trigonal In$_3$Al$_3$SbP$_2$As$_3$ (#157)
functional: PBE
remark: doubtful: it includes the strain energy of another functional's geometry
energy of mixing from InAlPAs and InAlSbAs in the P3m1 structure: -7.804 meV/atom